formula & case & method & Rh-Rh bond length (min) [Å] & maximum Rh–Rh bond length [Å] \\
\hline
uncovered (111) face of rhodium & surface Rh atom (bonded to 9 Rh; level with the surface's top heavy atom; one of 16 alike) & r²SCAN+rVV10 & 2.65 & 2.68 \\